Computed values

Within r2SCAN+rVV10, the reaction Si3H8(g) → Si2H5* + SiH3* (dissociative adsorption) at neighbouring atoms of two dimers in one row (bare Si and bare Si) on hydrogen-passivated (2×1) reconstruction of the silicon (001) surface, outside the reaction site (2.36 nm² surface cell) (remark: not checked against measurements) is found to have an adsorption energy before reaction (negative if bound) of -0.50 eV and a reaction energy (from the separated reactants to the product) of -2.83 eV.